First-principles data

| formula | space group | theory | remark | formation enthalpy [eV atom⁻¹] |
|---|---|---|---|---|
| Co2AlSi2 | P-3m1 | revPBE | doubtful: it includes the strain energy of another functional's geometry | -0.5 |
| Mg2SnS3 | P-3m1 | WC | doubtful: it includes the strain energy of another functional's geometry | -1.2 |